Simulation summary

HSE06 ΔSCF on r²SCAN+rVV10 geometries run on bare, unpassivated amorphous InGaZnO4, Zn atom (bonded to 2 Cl, and to 2 O of the surface) of intact adsorbed ZnCl2, coverage 0.86 per nm² (remark: its lab check passed, but had no case like this; one small patch, and a learned potential made the glass; its calibration, in a metal, may not carry over) finished: Zn 2p3/2 XPS binding energy referred to the vacuum level of the surface before adsorption and calibrated to a single measured peak = 1028.52 eV
HSE06 ΔSCF on r²SCAN+rVV10 geometries run on hydroxylated wz-ZnO(0001) (5.6 μ-OH nm⁻²), surface Zn atom (bonded to 3 O, and to Cl of the adsorbate; 1.3 Å below the adsorbate-free surface's top heavy atom) beside reacted AlMe2Cl (split into C2H6Al (on O) and Cl (on Zn)), coverage 0.92 per nm² (remark: its lab check passed, but had no case like this; the slab has an unscreened polarization field; the slab's own field lowers the top's lines by roughly 0.2 eV against the substrate's; its calibration, in a metal, may not carry over; other products may be lower) finished: Zn 2p3/2 XPS binding energy referred to the vacuum level of the surface before adsorption and calibrated to a single measured peak = 1024.53 eV